We ran DFT-HSE06 on cubic Pd3W (space group Pm-3n, No. 223) and found that its density of states within about 0.2 eV of the Fermi energy is 0.276 states/eV per atom, its G_H is 80.47 GPa, its VRH-averaged elastic modulus E is 217.8 GPa, its elastic modulus C11 is 479.9 GPa, its elastic modulus C12 is 131.7 GPa and its elastic modulus C44 is 45.19 GPa.
When cubic Co4CuTi (space group F-43m, No. 216) is calculated with TM (remark: doubtful), the density of states within about 0.2 eV of the Fermi energy is 1.135 states/eV per atom, the spin polarisation in the vicinity of the Fermi level is -61.23 % and the largest atomic spin magnetic moment is 1.316 μB.
When monoclinic SSeTe2Zn4 (space group Cm, No. 8) (+1.6% uniaxial strain along [001]) is calculated with Stillinger-Weber (force field), the E(ε) − E(0) is 1.669 meV/atom and the uniaxial stress (tension positive) is 1.323 GPa.
When orthorhombic CSi3Sn4 (space group Amm2, No. 38) (+1% biaxial strain in the (001) plane, other dimensions held) is calculated with DFT (LDA), the density of states within about 0.2 eV of the Fermi energy is 0.108 states/eV per atom.
When paramelaconite (Cu4O3) is calculated with HISS, the magnetic moment is 0.3 μB per atom.
When trigonal CN2O2Y2 (space group P-3m1, No. 164) is calculated with DFT-HSE06, the theoretical band gap E_g is 5.3 eV.
We ran DFT-PBEsol on Ti3Ni3GeSi2 (space group Imm2) and found that its reciprocal of the direction-averaged inverse hole effective mass is 1.067 m0 and its median photon energy hν for optical transitions is 2.545 eV.
When Cr2CoB2 (space group Immm) is calculated with DFT-PBEsol, the density of states within about 0.2 eV of the Fermi energy is 0.698 states/eV per atom.
When a sheet of Sn2GeSe6 (-1% biaxial strain in its plane) is calculated with DFT-PBEsol, the conduction band minimum below the vacuum level is 5.4 eV.
We ran TM on rhombohedral ordered Mg0.25Hg0.75S (space group R3m, No. 160) (-1% uniaxial strain along [1-100]) and found that its E(ε) − E(0) is 0.248 meV/atom and its uniaxial stress (tension positive) is -0.309 GPa.
When orthorhombic As2Pd5Sn (space group Immm, No. 71) (on the lattice of Ni5SnAs2) is calculated with PBEsol+DMFT, the largest screened d-shell local moment in the paramagnetic phase is 0.026 μB, the largest instantaneous d-shell magnetic moment is 0.745 μB and the quasiparticle mass enhancement 1/Z is 1.019.
When tetragonal Br4CuIn (space group I-4, No. 82) is calculated with LAK (remark: doubtful: it includes the strain energy of another functional's geometry), the E_form is -1.0 eV per atom.
We ran mBEEF on orthorhombic Co4MoRh2W (space group Amm2, No. 38) (remark: doubtful: it includes the strain energy of another functional's geometry) and found that its E_form is -0.1 eV per atom.
When tetragonal NiRh5 (space group P4/mmm, No. 123) is calculated with PET-OMat-S (machine-learned potential), the bulk modulus B is 235 GPa.
We ran r2SCAN+SOC on rhombohedral Al5W (space group R32, No. 155) (-2% biaxial strain in the (10-10) plane) and found that its density of states within about 0.2 eV of the Fermi energy is 0.237 states/eV per atom, its E(ε) − E(0) is 11.91 meV/atom and its average in-plane stress (σ_xx + σ_yy)/2 (tensile > 0) is -6.356 GPa.
When Zr4Co5Ag3Sn4 (space group P-43m) is calculated with PBEsol+SOC, the density of states within about 0.4 eV of the Fermi energy is 0.605 states/eV per atom, the largest atomic spin magnetic moment is 1.283 μB and the largest magnitude of the atomic orbital moment μ_L is 0.083 μB.